First-principles data

Q: What does MACE-MPA-0 (machine-learned potential) give for a tin-for-germanium substitution (SnGe) (4-fold site) in orthorhombic Zn₄AgLa₂Ge₃ (space group C222) (substituted fraction x = 1/9)?
A: The substitution energy is -0.04 eV.

Task: estimate the PBEsol result for a gold-for-cobalt substitution (AuCo) in cubic Co₄FeHf (space group F4̄3m) (substituted fraction x = 1/16).
Answer: substitution energy 0.78 eV

Q: What does r2SCAN+rVV10 give for Pb substituting for Fe in KFeO2 (space group I-42d) (1 in 8)?
A: The substitution energy is 2.80 eV.

Q: What does LDA give for a tin-for-arsenic substitution (SnAs) in hexagonal Sc₁₀Sb₃As₃ (space group P6̄2m) (substituted fraction x = 1/6) (remark: doubtful: it includes the strain energy of another functional's geometry)?
A: The substitution energy is 1.17 eV.

Task: estimate the r2SCAN+rVV10 result for a tungsten-for-nickel substitution (WNi) in hexagonal perovskite NiBaO₃ (substituted fraction x = 1/6).
Answer: substitution energy -4.68 eV

Task: estimate the HSE06 result for a phosphorus-for-sulfur substitution (PS) (next to 1 Ag, 1 In and 2 Sb) in orthorhombic InAgSbS₄ (space group Imma) (substituted fraction x = 1/16) (remark: doubtful: the cells may differ in a second way, such as a distortion that only some of them made, so their differences needn't come from the stated change).
Answer: substitution energy 0.76 eV

Q: What does PET-MAD-S 1.6 (machine-learned potential) give for an arsenic-for-tellurium substitution (AsTe) (site 1 of 2) in monoclinic Pb₅S₂Te₃ (space group C2/m) (substituted fraction x = 1/9)?
A: The substitution energy is 0.84 eV.

Task: estimate the PBEsol result for Ga substituting for Cr in C15 NbCr2 (space group Fd-3m) (1 in 16).
Answer: substitution energy -0.71 eV

Q: What does r2SCAN+D3(BJ) give for a nitrogen-for-oxygen substitution (NO) (site 1 of 2) in orthorhombic Ti₂O₃ (space group Immm) (substituted fraction x = 1/27)?
A: The substitution energy is 1.94 eV.

Task: estimate the HSE06 result for Si substituting for Sn in CaSnO3 (space group R-3) (1 in 8).
Answer: substitution energy -2.33 eV

Task: estimate the HSE06 result for a phosphorus-for-oxygen substitution (PO) in antiperovskite SnSr₃O (substituted fraction x = 1/7).
Answer: substitution energy 4.77 eV

Q: What does HSE06 give for a manganese-for-scandium substitution (MnSc) in 2H-CuScO₂ (space group P6₃/mmc) (substituted fraction x = 1/8) (remark: doubtful: it includes the strain energy of another functional's geometry)?
A: The substitution energy is 5.18 eV.

Task: estimate the PET-OMat-S (machine-learned potential) result for a boron-for-carbon substitution (BC) (next to 2 Nb and 2 Si) in monoclinic NbSi₂C₃ (space group Cm) (substituted fraction x = 1/15).
Answer: substitution energy 0.57 eV

Q: What does r2SCAN+rVV10 give for an iron-for-copper substitution (FeCu) in hexagonal ZnCuBa₂ (space group P6₃/mmc) (substituted fraction x = 1/8) (remark: doubtful)?
A: The substitution energy is 1.20 eV.

Task: estimate the r2SCAN+SOC result for Hf substituting for Nb (4-fold site) in Nb5Si3 (space group Fmmm) (1 in 20).
Answer: substitution energy -0.06 eV

Task: estimate the MACE-MPA-0 (machine-learned potential) result for a rhodium-for-iron substitution (RhFe) in Heusler GaCo₂Fe (substituted fraction x = 1/8).
Answer: substitution energy 0.90 eV

Q: What does PET-OMAD-S+D3(BJ) (machine-learned potential) give for a silicon-for-arsenic substitution (SiAs) (site 2 of 4) in monoclinic In₆NPAs₄ (space group Pm) (substituted fraction x = 1/8)?
A: The substitution energy is 1.34 eV.

Task: estimate the PET-OMat-S (machine-learned potential) result for an antimony-for-tungsten substitution (SbW) in orthorhombic MoW₂NbS₈ (space group Imm2) (substituted fraction x = 1/4) (remark: doubtful: it includes the strain energy of another functional's geometry).
Answer: substitution energy 4.97 eV

Q: What does MACE-MPA-0+D3(BJ) (machine-learned potential) give for a cadmium-for-titanium substitution (CdTi) in rhombohedral InTi₃N (space group R3̄m) (substituted fraction x = 1/21)?
A: The substitution energy is 2.46 eV.

Task: estimate the HSE06 result for a sulfur-for-oxygen substitution (SO) (5-fold site) in hexagonal CrLiRbO₄ (space group P6₃) (substituted fraction x = 1/24) (remark: doubtful: it includes the strain energy of another functional's geometry).
Answer: substitution energy 2.41 eV

Task: estimate the PBEsol result for a scandium-for-niobium substitution (ScNb) (4-fold site) in γ-Nb₄N₃ (space group I4/mmm) (substituted fraction x = 1/20).
Answer: substitution energy -0.68 eV

Q: What does r2SCAN give for a tantalum-for-zirconium substitution (Ta_Zr) in rhombohedral CrV₃Zr₂ (space group R3̄m) (substituted fraction x = 1/8)?
A: The substitution energy is -0.36 eV.

Q: What does PBEsol give for a rhenium-for-germanium substitution (ReGe) in tetragonal GaMnGe (space group P4/nmm) (substituted fraction x = 1/8)?
A: The substitution energy is 0.98 eV.

Task: estimate the SOGGA result for Pt substituting for Ni (site 2 of 3) in Pd3Ni3GeSi5 (space group P4mm) (1 in 12) (remark: doubtful: it includes the strain energy of another functional's geometry).
Answer: substitution energy -0.32 eV